formula	case	method	remark	result
Si-O bond breaking by OH⁻(aq) in SiO2 modeled as a SiF3-OSiH3 cluster	associative pathway, 2 additional explicit waters, etchant concentration 1 mol/L	LC-ωPBE-D3(BJ)/SMD//B3LYP-D4	this method missed its lab check; the change with temperature is unreliable	log10 of the per-bond transition state theory rate in s⁻¹ at 80 °C in 1 M etchant 2.6
gas-phase dissociation SbH2(OtBu) → SbH2 + OtBu	-	r²SCAN-D4//ωB97X-D3(BJ)	not checked against measurements	BDE(0 K) 2.52 eV